Computed values

Calculations on P migration by the interstitial mechanism in Mo in Im-3m (under 1 bar each of PH3 and H2, as if the solution stayed dilute and no compound formed) with r²SCAN+rVV10 + harmonic transition-state theory on rescaled r²SCAN geometries and vibrations (remark: not checked against measurements; the barrier differs much at the rougher settings that chose the path) yield a log₁₀ of the permeability Φ (atoms m⁻¹ s⁻¹) at 100 °C of -33.0, a log₁₀ of the permeability Φ (atoms m⁻¹ s⁻¹) at 400 °C of -8.4 and a log₁₀ of the permeability Φ (atoms m⁻¹ s⁻¹) at 800 °C of 3.2.
With RPBE + harmonic transition-state theory, we obtain for interstitial N (N_{i}) diffusion in Co (cobalt) in P6_3/mmc (ferromagnetic, in the fastest direction, within the (001) plane, under 1 bar of N2, as if the solution stayed dilute and no compound formed) (remark: this method missed its lab check on diffusivities) a log₁₀ of the permeability Φ (atoms m⁻¹ s⁻¹) at 100 °C of -10.1, a log₁₀ of the permeability Φ (atoms m⁻¹ s⁻¹) at 400 °C of 2.5 and a log₁₀ of the permeability Φ (atoms m⁻¹ s⁻¹) at 800 °C of 8.5.
With r²SCAN + harmonic transition-state theory, we obtain for interstitial B (B_{i}) diffusion in RuAl (ruthenium aluminide) in Pm-3m (exposed to B2H6 and H2 at 1 bar each, extrapolated from infinite dilution, ignoring compound formation) (remark: not checked against measurements) a log₁₀ of the permeability Φ (atoms m⁻¹ s⁻¹) at 100 °C of -1.1.
With r²SCAN+rVV10 + harmonic transition-state theory on rescaled r²SCAN geometries and vibrations, we obtain for interstitial Br (Br_{i}) diffusion in TiSi2 (titanium disilicide) in Fddd (at the energy minimum Br displaces one Si and sits on its site, along [001], the direction of fastest diffusion (a ≤ b ≤ c), p(Br2) = 1 bar, dilute-limit approximation, compound formation neglected) (remark: not checked against measurements; the small cell strains the saddle, raising its energy) a log₁₀ of the permeability Φ (atoms m⁻¹ s⁻¹) at 100 °C of -66.8, a log₁₀ of the permeability Φ (atoms m⁻¹ s⁻¹) at 400 °C of -29.3 and a log₁₀ of the permeability Φ (atoms m⁻¹ s⁻¹) at 800 °C of -11.9.
With PBEsol + harmonic transition-state theory on rescaled RPBE geometries and vibrations, we obtain for F migration by the interstitial mechanism in Ni in Fm-3m (ferromagnetic, under 1 bar each of HF and H2, as if the solution stayed dilute and no compound formed) (remark: not checked against measurements) a log₁₀ of the permeability Φ (atoms m⁻¹ s⁻¹) at 100 °C of -50.6, a log₁₀ of the permeability Φ (atoms m⁻¹ s⁻¹) at 400 °C of -20.1 and a log₁₀ of the permeability Φ (atoms m⁻¹ s⁻¹) at 800 °C of -5.8.
Calculations on C migration by the interstitial mechanism in Pd in Fm-3m (under 1 bar each of CH4 and H2, as if the solution stayed dilute and no compound formed) with RPBE + harmonic transition-state theory on rescaled r²SCAN geometries and vibrations (remark: the same calculation in r2SCAN missed its lab check on diffusivities; run without spin, though r2SCAN would give the crystal moments) yield a log₁₀ of the permeability Φ (atoms m⁻¹ s⁻¹) at 100 °C of -7.3 and a log₁₀ of the permeability Φ (atoms m⁻¹ s⁻¹) at 400 °C of 8.4.
Calculations on interstitial O (O_{i}) diffusion in TaN (tantalum nitride) in P-62m (oxygen substitutes for and ejects a lattice nitrogen atom during migration, along [001], where diffusion is fastest, exposed to O2 gas at 1 bar, hypothetical dilute solid solution with no compound formed) with r²SCAN+rVV10 + harmonic transition-state theory on rescaled r²SCAN geometries and vibrations (remark: not checked against measurements; a lower path may have been missed; beyond the dilute limit, so only a formal value) yield a log₁₀ of the permeability Φ (atoms m⁻¹ s⁻¹) at 100 °C of -16.6, a log₁₀ of the permeability Φ (atoms m⁻¹ s⁻¹) at 400 °C of -1.0 and a log₁₀ of the permeability Φ (atoms m⁻¹ s⁻¹) at 800 °C of 6.3.
With PBEsol + harmonic transition-state theory on rescaled r²SCAN geometries and vibrations, we obtain for S migration by the interstitial mechanism in Ir in Fm-3m (under 1 bar of S2, as if the solution stayed dilute and no compound formed) (remark: not checked against measurements; the small cell strains the interstitial, raising its energy; the small cell strains the saddle, raising its energy) a log₁₀ of the permeability Φ (atoms m⁻¹ s⁻¹) at 100 °C of -67.2, a log₁₀ of the permeability Φ (atoms m⁻¹ s⁻¹) at 400 °C of -29.6 and a log₁₀ of the permeability Φ (atoms m⁻¹ s⁻¹) at 800 °C of -12.1.
With r²SCAN + harmonic transition-state theory, we obtain for interstitial S (S_{i}) diffusion in CuAl2 (copper dialuminide) in I4/mcm (along [001], the fastest diffusion direction, p(H2S) = p(H2) = 1 bar, assuming a dilute solution and no compound formation) (remark: not checked against measurements) a log₁₀ of the permeability Φ (atoms m⁻¹ s⁻¹) at 100 °C of -5.0, a log₁₀ of the permeability Φ (atoms m⁻¹ s⁻¹) at 400 °C of 6.1 and a log₁₀ of the permeability Φ (atoms m⁻¹ s⁻¹) at 800 °C of 11.4.
Calculations on interstitial Cl (Cl_{i}) diffusion in ZrN (zirconium nitride) in Fm-3m (at rest Cl takes a site of N and pushes that atom out, under 1 bar of Cl2, as if the solution stayed dilute and no compound formed) with r²SCAN+rVV10 + harmonic transition-state theory on rescaled r²SCAN geometries and vibrations (remark: not checked against measurements; the small cell strains the interstitial, raising its energy; the small cell strains the saddle, raising its energy) yield a log₁₀ of the permeability Φ (atoms m⁻¹ s⁻¹) at 100 °C of -98.3, a log₁₀ of the permeability Φ (atoms m⁻¹ s⁻¹) at 400 °C of -46.7 and a log₁₀ of the permeability Φ (atoms m⁻¹ s⁻¹) at 800 °C of -22.7.
Calculations on interstitial F (F_{i}) diffusion in TiAl (titanium aluminide) in P4/mmm (∥ [001] (fastest axis), P_F2 = 1 bar, hypothetical dilute solid solution with no compound formed) with RPBE + harmonic transition-state theory on rescaled r²SCAN geometries and vibrations (remark: not checked against measurements; run without spin, though r2SCAN would give the crystal moments; beyond the dilute limit, so only a formal value) yield a log₁₀ of the permeability Φ (atoms m⁻¹ s⁻¹) at 100 °C of 30.3, a log₁₀ of the permeability Φ (atoms m⁻¹ s⁻¹) at 400 °C of 25.0 and a log₁₀ of the permeability Φ (atoms m⁻¹ s⁻¹) at 800 °C of 22.6.
Calculations on interstitial O (O_{i}) diffusion in Ni2Al3 intermetallic in P-3m1 (along the fastest axis, parallel to the (001) plane, H2O and H2 partial pressures of 1 bar each, dilute-solution approximation, compound formation neglected) with RPBE + harmonic transition-state theory on rescaled r²SCAN geometries and vibrations (remark: not checked against measurements; a lower path may have been missed; reaching this path from the most stable site may cost more; beyond the dilute limit, so only a formal value) yield a log₁₀ of the permeability Φ (atoms m⁻¹ s⁻¹) at 800 °C of 15.8.
Calculations on N migration by the interstitial mechanism in Nb in Im-3m (under 1 bar of N2, as if the solution stayed dilute and no compound formed) with RPBE + harmonic transition-state theory on rescaled r²SCAN geometries and vibrations (remark: the same calculation in r2SCAN missed its lab check on diffusivities; beyond the dilute limit, so only a formal value) yield a log₁₀ of the permeability Φ (atoms m⁻¹ s⁻¹) at 100 °C of 28.5, a log₁₀ of the permeability Φ (atoms m⁻¹ s⁻¹) at 400 °C of 23.9 and a log₁₀ of the permeability Φ (atoms m⁻¹ s⁻¹) at 800 °C of 21.8.
Calculations on B migration by the interstitial mechanism in Rh in Fm-3m (under 1 bar each of B2H6 and H2, as if the solution stayed dilute and no compound formed) with PBEsol + harmonic transition-state theory on rescaled r²SCAN geometries and vibrations (remark: the same calculation in r2SCAN missed its lab check on diffusivities; beyond the dilute limit, so only a formal value) yield a log₁₀ of the permeability Φ (atoms m⁻¹ s⁻¹) at 100 °C of -0.8, a log₁₀ of the permeability Φ (atoms m⁻¹ s⁻¹) at 400 °C of 11.7 and a log₁₀ of the permeability Φ (atoms m⁻¹ s⁻¹) at 800 °C of 17.7.
Calculations on interstitial S (S_{i}) diffusion in IrAl intermetallic in Pm-3m (exposed to H2S and H2 at 1 bar each, extrapolated from infinite dilution, ignoring compound formation) with r²SCAN + harmonic transition-state theory (remark: not checked against measurements; the real crystal is probably full of vacancies, unlike this ideal one; the small cell strains the interstitial, raising its energy; the small cell strains the saddle, raising its energy) yield a log₁₀ of the permeability Φ (atoms m⁻¹ s⁻¹) at 100 °C of -86.5, a log₁₀ of the permeability Φ (atoms m⁻¹ s⁻¹) at 400 °C of -39.2 and a log₁₀ of the permeability Φ (atoms m⁻¹ s⁻¹) at 800 °C of -17.2.
With PBEsol + harmonic transition-state theory on rescaled r²SCAN geometries and vibrations, we obtain for interstitial H (H_{i}) diffusion in tantalum aluminum carbide Ta2AlC in P6_3/mmc (tunnelling ignored, direction of most rapid transport, along the (001) planes, exposed to 1 bar of H2 gas, dilute limit assumed, formation of compounds disregarded) (remark: not checked against measurements) a log₁₀ of the permeability Φ (atoms m⁻¹ s⁻¹) at 100 °C of 9.5, a log₁₀ of the permeability Φ (atoms m⁻¹ s⁻¹) at 400 °C of 13.8 and a log₁₀ of the permeability Φ (atoms m⁻¹ s⁻¹) at 800 °C of 15.7.
With RPBE + harmonic transition-state theory on rescaled r²SCAN geometries and vibrations, we obtain for N migration by the interstitial mechanism in Ru2Al3 in I4/mmm (in the fastest direction, within the (001) plane, under 1 bar each of NH3 and H2, as if the solution stayed dilute and no compound formed) (remark: not checked against measurements; reaching this path from the most stable site may cost more) a log₁₀ of the permeability Φ (atoms m⁻¹ s⁻¹) at 100 °C of -10.1, a log₁₀ of the permeability Φ (atoms m⁻¹ s⁻¹) at 400 °C of 4.8 and a log₁₀ of the permeability Φ (atoms m⁻¹ s⁻¹) at 800 °C of 12.0.
Calculations on F migration by the interstitial mechanism in NbAl3 in I4/mmm (in the fastest direction, within the (001) plane, under 1 bar of F2, as if the solution stayed dilute and no compound formed) with r²SCAN+rVV10 + harmonic transition-state theory on rescaled r²SCAN geometries and vibrations (remark: not checked against measurements; a lower path may have been missed; the barrier differs much at the rougher settings that chose the path; beyond the dilute limit, so only a formal value) yield a log₁₀ of the permeability Φ (atoms m⁻¹ s⁻¹) at 100 °C of 22.4, a log₁₀ of the permeability Φ (atoms m⁻¹ s⁻¹) at 400 °C of 20.5 and a log₁₀ of the permeability Φ (atoms m⁻¹ s⁻¹) at 800 °C of 19.8.
With RPBE + harmonic transition-state theory on rescaled r²SCAN geometries and vibrations, we obtain for N migration by the interstitial mechanism in PtAl2 in Fm-3m (under 1 bar of N2, as if the solution stayed dilute and no compound formed) (remark: not checked against measurements; a lower, broken-up form of the interstitial isn't counted) a log₁₀ of the permeability Φ (atoms m⁻¹ s⁻¹) at 100 °C of -8.3, a log₁₀ of the permeability Φ (atoms m⁻¹ s⁻¹) at 400 °C of 3.6 and a log₁₀ of the permeability Φ (atoms m⁻¹ s⁻¹) at 800 °C of 9.2.
Calculations on interstitial B (B_{i}) diffusion in Al (aluminum) in Fm-3m (exposed to B2H6 and H2 at 1 bar each, extrapolated from infinite dilution, ignoring compound formation) with PBEsol + harmonic transition-state theory on rescaled r²SCAN geometries and vibrations (remark: the same calculation in r2SCAN missed its lab check on diffusivities; beyond the dilute limit, so only a formal value) yield a log₁₀ of the permeability Φ (atoms m⁻¹ s⁻¹) at 800 °C of 17.9.
Calculations on interstitial B (B_{i}) diffusion in NiSi (nickel monosilicide) in Pnma (along [100], the fastest diffusion direction, p(B2H6) = p(H2) = 1 bar, assuming a dilute solution and no compound formation) with r²SCAN+rVV10 + harmonic transition-state theory on rescaled r²SCAN geometries and vibrations (remark: not checked against measurements; a lower path may have been missed) yield a log₁₀ of the permeability Φ (atoms m⁻¹ s⁻¹) at 100 °C of -11.8, a log₁₀ of the permeability Φ (atoms m⁻¹ s⁻¹) at 400 °C of 5.9 and a log₁₀ of the permeability Φ (atoms m⁻¹ s⁻¹) at 800 °C of 14.3.
Calculations on interstitial O (O_{i}) diffusion in TiSi (titanium monosilicide) in Pnma (∥ [010] (fastest axis), P_O2 = 1 bar, hypothetical dilute solid solution with no compound formed) with r²SCAN+rVV10 + harmonic transition-state theory on rescaled r²SCAN geometries and vibrations (remark: not checked against measurements; beyond the dilute limit, so only a formal value) yield a log₁₀ of the permeability Φ (atoms m⁻¹ s⁻¹) at 100 °C of 26.9, a log₁₀ of the permeability Φ (atoms m⁻¹ s⁻¹) at 400 °C of 22.7 and a log₁₀ of the permeability Φ (atoms m⁻¹ s⁻¹) at 800 °C of 20.8.
With r²SCAN+rVV10 + harmonic transition-state theory on rescaled r²SCAN geometries and vibrations, we obtain for interstitial B (B_{i}) diffusion in OsAl intermetallic in Pm-3m (exposed to B2H6 and H2 at 1 bar each, extrapolated from infinite dilution, ignoring compound formation) (remark: not checked against measurements; beyond the dilute limit, so only a formal value) a log₁₀ of the permeability Φ (atoms m⁻¹ s⁻¹) at 400 °C of 8.2 and a log₁₀ of the permeability Φ (atoms m⁻¹ s⁻¹) at 800 °C of 15.9.
Calculations on interstitial B (B_{i}) diffusion in TaC (tantalum carbide) in Fm-3m (exposed to B2H6 and H2 at 1 bar each, extrapolated from infinite dilution, ignoring compound formation) with r²SCAN + harmonic transition-state theory (remark: not checked against measurements) yield a log₁₀ of the permeability Φ (atoms m⁻¹ s⁻¹) at 100 °C of -42.7, a log₁₀ of the permeability Φ (atoms m⁻¹ s⁻¹) at 400 °C of -11.4 and a log₁₀ of the permeability Φ (atoms m⁻¹ s⁻¹) at 800 °C of 3.3.
With RPBE + harmonic transition-state theory on rescaled r²SCAN geometries and vibrations, we obtain for interstitial H (H_{i}) diffusion in NiAl (nickel monoaluminide) in Pm-3m (H2 pressure of 1 bar, dilute-solution approximation, neglecting tunneling and compound formation) (remark: not checked against measurements) a log₁₀ of the permeability Φ (atoms m⁻¹ s⁻¹) at 100 °C of 1.2, a log₁₀ of the permeability Φ (atoms m⁻¹ s⁻¹) at 400 °C of 9.4 and a log₁₀ of the permeability Φ (atoms m⁻¹ s⁻¹) at 800 °C of 13.2.
Calculations on H migration by the interstitial mechanism in Hf in P63/mmc (no tunneling, in the fastest direction, nearly isotropic, under 1 bar of H2, as if the solution stayed dilute and no compound formed) with r²SCAN + harmonic transition-state theory (remark: this method missed its lab check on activation energies; beyond the dilute limit, so only a formal value) yield a log₁₀ of the permeability Φ (atoms m⁻¹ s⁻¹) at 100 °C of 18.2, a log₁₀ of the permeability Φ (atoms m⁻¹ s⁻¹) at 400 °C of 18.8 and a log₁₀ of the permeability Φ (atoms m⁻¹ s⁻¹) at 800 °C of 19.1.
With RPBE + harmonic transition-state theory on rescaled r²SCAN geometries and vibrations, we obtain for interstitial Br (Br_{i}) diffusion in Ru (ruthenium) in P6_3/mmc (along the fastest axis, which lies in the (001) plane, Br2 pressure of 1 bar, dilute-solution approximation, ignoring compound phases) (remark: not checked against measurements; the small cell strains the interstitial, raising its energy; the small cell strains the saddle, raising its energy) a log₁₀ of the permeability Φ (atoms m⁻¹ s⁻¹) at 100 °C of -117.3, a log₁₀ of the permeability Φ (atoms m⁻¹ s⁻¹) at 400 °C of -57.4 and a log₁₀ of the permeability Φ (atoms m⁻¹ s⁻¹) at 800 °C of -29.6.
With r²SCAN + harmonic transition-state theory, we obtain for interstitial I (I_{i}) diffusion in TiN (titanium nitride) in Fm-3m (at rest I takes a site of N and pushes that atom out, under 1 bar each of HI and H2, as if the solution stayed dilute and no compound formed) (remark: not checked against measurements; the small cell strains the interstitial, raising its energy; the small cell strains the saddle, raising its energy; a lower path may have been missed) a log₁₀ of the permeability Φ (atoms m⁻¹ s⁻¹) at 100 °C of -238.9, a log₁₀ of the permeability Φ (atoms m⁻¹ s⁻¹) at 400 °C of -124.8 and a log₁₀ of the permeability Φ (atoms m⁻¹ s⁻¹) at 800 °C of -71.9.
With PBEsol + harmonic transition-state theory on rescaled r²SCAN geometries and vibrations, we obtain for interstitial N (N_{i}) diffusion in Cu (copper) in Fm-3m (exposed to NH3 and H2 at 1 bar each, extrapolated from infinite dilution, ignoring compound formation) (remark: the same calculation in r2SCAN missed its lab check on diffusivities) a log₁₀ of the permeability Φ (atoms m⁻¹ s⁻¹) at 100 °C of -28.4, a log₁₀ of the permeability Φ (atoms m⁻¹ s⁻¹) at 400 °C of -4.7 and a log₁₀ of the permeability Φ (atoms m⁻¹ s⁻¹) at 800 °C of 6.4.
Calculations on F migration by the interstitial mechanism in Mo3Si in Pm-3n (under 1 bar of F2, as if the solution stayed dilute and no compound formed) with RPBE + harmonic transition-state theory on rescaled r²SCAN geometries and vibrations (remark: not checked against measurements) yield a log₁₀ of the permeability Φ (atoms m⁻¹ s⁻¹) at 100 °C of -18.2, a log₁₀ of the permeability Φ (atoms m⁻¹ s⁻¹) at 400 °C of -2.1 and a log₁₀ of the permeability Φ (atoms m⁻¹ s⁻¹) at 800 °C of 5.5.
Calculations on interstitial N (N_{i}) diffusion in Ti (titanium) in P6_3/mmc (along [001], the fastest diffusion direction, p(NH3) = p(H2) = 1 bar, assuming a dilute solution and no compound formation) with r²SCAN + harmonic transition-state theory (remark: this method missed its lab check on diffusivities; beyond the dilute limit, so only a formal value) yield a log₁₀ of the permeability Φ (atoms m⁻¹ s⁻¹) at 100 °C of 38.8, a log₁₀ of the permeability Φ (atoms m⁻¹ s⁻¹) at 400 °C of 32.2 and a log₁₀ of the permeability Φ (atoms m⁻¹ s⁻¹) at 800 °C of 29.4.